Calculations on a sheet of Hg6TeS3Se2 (+1.6% biaxial strain in its plane) with CHGNet 0.3.0 (machine-learned potential) yield an energy relative to the unstrained structure of 1.104 meV atom⁻¹ and a mean in-plane stress (σxx + σyy)/2 (negative in compression) of 0.318 N/m.

Calculations on In3NP2 [P3m1] (-1.6% biaxial strain in the (0001) plane) with r2SCAN yield an energy relative to the unstrained structure of 5.951 meV atom⁻¹ and a mean in-plane stress (negative in compression) of -2.610 GPa.

Calculations on Ti3Al [P63/mmc] (+1.8% shear deformation between [1-100] and [0001]) with SevenNet-0 (machine-learned potential) yield an energy relative to the unstrained structure of 0.384 meV atom⁻¹ and a τ of 0.402 GPa.

With GFN1-xTB (tight binding), we obtain for Pb5SnSe6 [P-3m1] (ε_[0001] = +3%, uniaxial) an energy relative to the unstrained structure of 3.660 meV atom⁻¹ and a uniaxial stress σ (positive in tension) of 1.586 GPa.

With r2SCAN, we obtain for Mn3Zn11 [Immm] ((001) biaxial strain, ε = -2%) (remark: doubtful) an energy relative to the unstrained structure of 7.579 meV atom⁻¹ and a mean in-plane stress (negative in compression) of -4.224 GPa.

Calculations on BaCu2O2 [I41/amd] (ε_[100] = +1%, uniaxial) with rigid-ion Morse (force field) yield an energy relative to the unstrained structure of 0.403 meV atom⁻¹ and a uniaxial stress σ (positive in tension) of 0.786 GPa.

Calculations on La4AgS7 [C2/m] ((010) biaxial strain, ε = +1.2%) with PBEsol yield an energy relative to the unstrained structure of 2.138 meV atom⁻¹ and a mean in-plane stress (negative in compression) of 1.225 GPa.

With PBEsol, we obtain for ordered In0.8Ga0.2As0.2Sb0.8 [Imm2] ((001) biaxial strain, ε = -1.6%) (remark: doubtful) an energy relative to the unstrained structure of 3.484 meV atom⁻¹.